DFT results

At the r²SCAN level, tetragonal Ag₈O₇ (I-4m2) shows a V/N of 15.0 Å³ per atom. According to r2SCAN+U, tetragonal Rb₂MgCoF₆ (P4/mmm) has a total magnetic moment per atom of 0.00 Bohr magnetons per atom. According to GGA-PBE, hexagonal GdHS (P-6m2) has a formation energy of -1.55 eV per atom. At the r2SCAN+U level, NaLaBiFeO6 (P21) shows a total magnetic moment per atom of 0.00 Bohr magnetons per atom. At the r2SCAN+rVV10 level, LuNiO3 (Pnma) shows a formation energy of -2.57 eV per atom. At the r²SCAN level, trigonal Li₃BN₂ (P-3m1) shows a formation energy of -0.80 eV per atom. In the lab, Li3BN2 (phase not stated) shows a formation enthalpy of -534.5 kJ/mol, or -0.9233 eV/atom (298 K, oxide melt solution calorimetry). According to r²SCAN, trigonal HfMoO₄(SeO₃) (P3) has a calculated VBM–CBM gap of 4.33 eV. According to r²SCAN, monoclinic NaCr₅Se₈ (C2/m) has a maximum local moment m_max of 2.96 μ_B, a μ0M of 0.58 T and a lowest energy among non-FM spin configurations, referenced to FM of 9 meV per magnetic atom.